First-principles data

## tetragonal HfO2 in P42/nmc with La at 6.25% and Y at 6.25% of the cation sites and O vacancies at 3.12% of the O sites for charge neutrality, relaxed lattice parameters and positions (zero stress), one Hf28La2Y2O62 SQS, no configurational averaging
r²SCAN+rVV10 results
remark: the tetragonal cell is distorted, and is tetragonal only on average
mass density ρ: 9.902 g cm⁻³
effective infrared-active mode frequency: 224 1/cm